Simulation summary

Within EAM (force field), Co4PdNi (space group P-6m2) is found to have a lowest zone-center optical phonon frequency (negative if imaginary) of 56.95 cm-1.
Ta11Mo (space group Immm) was studied in GGA-PBEsol, where its lowest zone-center optical phonon frequency (negative if imaginary) equals 87.34 cm-1.
Within rVV10, C6H22Br4N2Sn (space group P-1) is found to have a lowest zone-center optical phonon frequency (negative if imaginary) of 36.27 cm-1.
Within HSE, SrMoFeP2 (space group I-4m2) is found to have a lowest zone-center optical phonon frequency (negative if imaginary) of 91.81 cm-1.
Within HISS, EuMgAl3 (space group I-4m2) is found to have a lowest zone-center optical phonon frequency (negative if imaginary) of 103.9 cm-1.
Mg4Zr4NiPd7 (space group Cm) was studied in SevenNet-0 (machine-learned potential), where its lowest zone-center optical phonon frequency (negative if imaginary) equals 47.94 cm-1.
MgGeN2 (space group Cm) was studied in SevenNet-l3i5+D3(BJ) (machine-learned potential), where its lowest zone-center optical phonon frequency (negative if imaginary) equals 138.2 cm-1.
Within SevenNet-0 (machine-learned potential), La2AuAgSi2 (space group P-6m2) is found to have a lowest zone-center optical phonon frequency (negative if imaginary) of 62.48 cm-1.
Fe5In (space group P-3m1) was studied in PET-OMat-S (machine-learned potential), where its lowest zone-center optical phonon frequency (negative if imaginary) equals 132.0 cm-1.
Sr2InBi5 (space group Cmmm) was studied in rVV10, where its lowest zone-center optical phonon frequency (negative if imaginary) equals 23.63 cm-1.
C18H10Cl2O2S2 (space group P-1) (uniaxially strained by -2.4% along [100]) was studied in r2SCAN+D3(BJ), where its lowest zone-center optical phonon frequency (negative if imaginary) equals 57.39 cm-1.
LiGaCl3Br (space group P1) was studied in GGA-PBEsol, where its lowest zone-center optical phonon frequency (negative if imaginary) equals 40.27 cm-1, its average electronic part of the relative permittivity equals 2.701 and its zero-frequency electronic refractive index (directional average) equals 1.643.
Within SevenNet-l3i5 (machine-learned potential), BaGa2Al2O7 (space group R32) is found to have a lowest zone-center optical phonon frequency (negative if imaginary) of -82.88 cm-1.
Within PET-OMAD-S+D3(BJ) (machine-learned potential), LiCuGa2Se2S2 (space group C2) is found to have a lowest zone-center optical phonon frequency (negative if imaginary) of 66.76 cm-1.
Within EAM (force field), hexagonal close-packed Ru ((0001) biaxial strain, ε = +0.8%) is found to have a lowest zone-center optical phonon frequency (negative if imaginary) of 175.9 cm-1.
NaSr3Pd (space group I4mm) was studied in GGA-PBEsol, where its lowest zone-center optical phonon frequency (negative if imaginary) equals 57.60 cm-1.
Hf2AlSi2 (space group Immm) was studied in PET-OMat-S (machine-learned potential), where its lowest zone-center optical phonon frequency (negative if imaginary) equals 82.10 cm-1.
ordered Si0.5Ge0.375Sn0.125 (space group Pmm2) ((010) biaxial strain, ε = +3%) was studied in SevenNet-l3i5 (machine-learned potential), where its lowest zone-center optical phonon frequency (negative if imaginary) equals 77.99 cm-1.
Within r²SCAN, SrGa2 (space group P6/mmm) is found to have a lowest zone-center optical phonon frequency (negative if imaginary) of 72.07 cm-1.
Within MACE-MPA-0 (machine-learned potential), Ba2MnTeO6 (space group P4/mmm) is found to have a lowest zone-center optical phonon frequency (negative if imaginary) of 72.04 cm-1.
Within r²SCAN, TiTaNb (space group P3m1) is found to have a lowest zone-center optical phonon frequency (negative if imaginary) of 128.1 cm-1.
BaZnGeS4 (space group P21/m) was studied in PET-OMAD-S (machine-learned potential), where its lowest zone-center optical phonon frequency (negative if imaginary) equals -71.84 cm-1.
AsCl3 (space group R-3) (at 8 GPa) was studied in DFT-LDA (remark: doubtful: this method may have relaxed the cell to another structure than the given one), where its lowest zone-center optical phonon frequency (negative if imaginary) equals 80.94 cm-1.
Within PET-OMat-S (machine-learned potential), Zr4C3P (space group R-3m) is found to have a lowest zone-center optical phonon frequency (negative if imaginary) of 109.0 cm-1.